Calculated properties

Calculations on Mg2PtSi (P6_3/mmc) with the bands' velocities (r²SCAN, with PBEsol's spin-orbit correction) yield a r2SCAN plasma energy including any spin-orbit correction of 4.34 eV.
With the bands' velocities (r²SCAN, with PBEsol's spin-orbit correction), we obtain for HfTa4Re5 (P4/mmm) a r2SCAN plasma energy including any spin-orbit correction of 4.39 eV.
With the bands' velocities (r²SCAN, with PBEsol's spin-orbit correction), we obtain for Na2Pt3Ge (R-3m) a r2SCAN plasma energy including any spin-orbit correction of 3.70 eV.
With the bands' velocities (r²SCAN, with PBEsol's spin-orbit correction), we obtain for Ba3Pd4Sb4 (C2/m) a r2SCAN plasma energy including any spin-orbit correction of 2.87 eV.